Calculated properties

PBE0-D4//rev-vdW-DF2 gives solid Ga(C6H14NS)2Cl (C6H14NS has SMILES CN(C)CC(C)(C)[S-]) (molecular crystal, space group P212121, 4 formula units per primitive cell, hypothetical packing copied from the In analogue) (remark: the same calculation in rev-vdW-DF2 missed its lab check on differences between like compounds) a sublimation energy at 0 K without ZPE of 112.3 kJ mol⁻¹, an approximate solid-to-gas enthalpy change at 298 K (static energy change − 2RT) of 107.3 kJ mol⁻¹ and a D4 London dispersion contribution to the sublimation energy (no vibrations) of 114.3 kJ mol⁻¹.

PBEsol on r2SCAN geometries gives shear displacement of 1/6[11-2] across the (111) slip plane in ZnTe (space group No. 216) (glide set, n = 2×10²⁰ cm⁻³) (remark: not checked against measurements) a γus (normal relaxation only) of 660 mJ/m² and a γ-surface energy at the full slip vector, atoms relaxed only perpendicular to the slip plane of 22.9 mJ/m².

RPA@PBEsol//r2SCAN+rVV10 predicts that BCl3 adsorbed on TiN(111), with a full layer of NH in the places of the next N (coverage 1.08 per nm², intact) (remark: not checked against measurements; an idealized termination) has a binding energy to the surface (negative if bound) of -0.81 eV.

RPBE//rev-vdW-DF2 predicts that *SiH₃SiH₂SiH₂ → *SiH₃SiH₂ + *SiH₂ on the Si-terminated (112) facet of tetragonal-phase WSi₂ (remark: not checked against measurements) has an energy of reaction with all species adsorbed separately of -0.47 eV.

r2SCAN+rVV10 predicts that the reaction BCl* → B* + Cl* (decomposition of an adsorbed fragment; the group's Cl moves to a surface Si atom that is two bonds from its site) bridging the two atoms of one dimer (Si and Si) on otherwise adsorbate-free Si(001)-(2×1) (2.36 nm² simulation cell) has a ΔE_ZPE of activation of -0.02 eV and a ΔZPE of reaction of -0.01 eV.

ωB97X-D3(BJ) gives gaseous AsF4 (name: arsenic tetrafluoride) a minimum center–ligand bond length r(As–F) of 1.692 angstrom, a longest As(center)–F(ligand) distance of 1.760 angstrom, a minimum F-As-F angle of 95 ° and a maximum F–As–F valence angle of 164 °.

r2SCAN-D4//ωB97X-D3(BJ) gives an oxidative-addition intermediate for RhCl(PF₃)(g) + SiH₂Cl₂(g) → RhH(SiHCl₂)Cl(PF₃)(g) (triplet spin state, new bonds formed and old bonds not yet broken) (remark: not checked against measurements) a H − H(separated reactants) at 298 K of -73.4 kJ mol⁻¹.

DFT (r2SCAN) gives BaTiO3 (space group P4mm) (tetragonal perovskite structure, in tension along [110], other stresses relaxed) (remark: in r2SCAN the structure is unstable, or nearly so, even before it's strained) a transverse strain perpendicular to the loading direction and to [001] at 15% tensile strain of -0.1 %, a transverse strain perpendicular to the loading direction and to [001] at 17.5% tensile strain of 0.0 %, a transverse strain perpendicular to the loading direction and to [001] at 20% tensile strain of 0.1 %, a transverse strain perpendicular to the loading direction and to [001] at 22.5% tensile strain of 0.2 %, a transverse strain perpendicular to the loading direction and to [001] at 25% tensile strain of 0.4 % and a transverse strain perpendicular to the loading direction and to [001] at 27.5% tensile strain of 0.6 %.

PBE0-D3(BJ)/SMD//B3LYP-D4 with no outer waters gives the aqueous equilibrium [Au(H2O)2]⁺ + C2H3O2⁻ ⇌ [Au(C2H3O2)(H2O)] + H2O (ligand, in any protonation state: acetate) (remark: the same calculation in ωB97M-V/SMD missed its lab check; the method's mean absolute error on like measurements is 8.8 log units) a log K for binding at 25 °C of 10.4.

one-shot HSE06 on r2SCAN+rVV10 orbitals and geometries predicts that an isolated slab with 6 metal-atom layers built from bulk ferroelectric Pca21 ZrO₂ in the (001) orientation (c as the polar axis, uptake of 1 H₂O per surface plus transfer of 1 H⁺ from the positive to the negative surface, cell area 27 Å²) (remark: not checked against measurements; sensitive to the arrangement of H; the k-mesh can miss a band edge) has a surface ionization energy at the positive end of the polarization of 7.59 eV, a VBM depth below the vacuum level of the negative polar face of 6.61 eV, an electron affinity (EA) on the face with positive polarisation charge of 2.32 eV, an E_vac − E_CBM at the negative polar face of 1.35 eV and a computed band-gap energy (counting any surface states) of 5.26 eV.

transition-state theory on rev-vdW-DF2//r2SCAN+rVV10 gives dicarbonyl(methylcyclopentadienyl)(nitrosyl)molybdenum adsorbed on a full inhibitor layer of (dimethylamino)trimethylsilane (bound by SiMe3(NMe2) → SiC5H14N* + ½ H2; 2.0 per nm²), less one molecule per cell, on clean (110) facet of W (1.48 nm² periodic slab model) (remark: not checked against measurements; with estimated vibrations) an Ea(molecular desorption, 250 °C) in the Arrhenius rate law of 5.55 eV, a log10 of the rate constant for non-dissociative desorption in s⁻¹ at 150 °C of -44.0, a log10 of the rate constant for non-dissociative desorption in s⁻¹ at 250 °C of -31.4 and a log10 of the rate constant for non-dissociative desorption in s⁻¹ at 350 °C of -22.8.

rev-vdW-DF2//r2SCAN+rVV10 gives an inhibitor layer of (dimethylamino)dimethyl(octyl)silane (bound by SiMe2(nOct)(NMe2) + H* → SiC10H23* + C2H7N) on amorphous SiO₂ with a methylated surface, used as a model of SiOCH, having 2.8 Si-CH₃ and 1.4 OH per square nanometer (1.45 nm² periodic slab model) (remark: r2SCAN+rVV10 missed its lab check on layers' densities and losses; one more molecule would fit; one patch of a glass that a learned potential made; the slab may have a lower form) a coverage at saturation, defined by site exhaustion or by further molecules gaining over 0.6 eV less than the first of 0.7 molecules per nm².

scalar-relativistic LDA gives a free pair of neutral iodine and barium atoms (lowest-lying state found, measured from the free-atom dissociation limit) (remark: not checked against measurements) a potential energy of interaction with the atoms 0.8 Å apart of 798.3 eV, a potential energy of interaction with the atoms 0.9 Å apart of 515.9 eV, a potential energy of interaction with the atoms 1 Å apart of 340.3 eV, a potential energy of interaction with the atoms 1.1 Å apart of 232.4 eV, a potential energy of interaction with the atoms 1.2 Å apart of 162.8 eV and a potential energy of interaction with the atoms 1.3 Å apart of 115.8 eV.

HSE06 on r2SCAN geometries predicts that an O atom (bonded to 2 In and 1 Ga; 3.05 Å from the defect) at interstitial H (charge -1; as H on metal; nearest metals In at 1.7 Å, Zn at 2.3 Å, Ga at 3.0 Å, In at 3.4 Å and In at 3.4 Å) in amorphous 2:1:1 indium-gallium-zinc oxide (remark: such values missed their lab check; a learned potential made the glass; usually not the lowest form at this charge) has an electric quadrupole coupling constant C_Q of the O-17 nucleus of 4.73 MHz.

DFT (r2SCAN) gives an added oxygen atom in amorphous Ta₂N (individual cell, minimum-energy site, local environment: Ta at 2.07, 2.13, 2.27, 2.30 Å) (remark: a most stable site has a host atom moved to another place, and a lower one may have been missed; a learned potential made the glass) a Bader charge on O of -1.30 e, an approximate partial volume of O of 1.3 Å³ and a maximum host-atom displacement d_max (found for nitrogen) of 2.59 angstrom.

RPBE//rev-vdW-DF2 predicts that the reaction NH3* + F* → NH2* + HF* on Ir(111) precovered with 7.8 F per nm² (1.03 nm² cell) (remark: a lower path, on which other bonds change too, may exist) has an Ea relative to separately adsorbed reactants of 1.60 eV and a transition-state destabilization relative to the clean surface, both energies referenced to the gas (positive = less stable) of -0.19 eV.